Simulation summary

## Sm16AsS15 (P4/mmm, #123)
the free ion's multiplets results
free-ion μ_eff of the f ion at 300 K: 1.6 μ_B